Calculated properties

KS3I (R3m) was studied in MACE-MPA-0 (machine-learned potential), where its formation energy equals 0.00 eV/atom. Within rVV10, SnSTe (P3m1) is found to have a formation energy of -0.22 eV/atom.